Calculated properties

Within r2SCAN, substitutional V on the Ti site in amorphous Ti35Al15N50 (mean over sites) (remark: not checked against measurements; a learned potential made the glass; sites were chosen for an easy hop of the host's atom) is found to have a migration barrier into a neighboring Ti vacancy of 0.66 eV.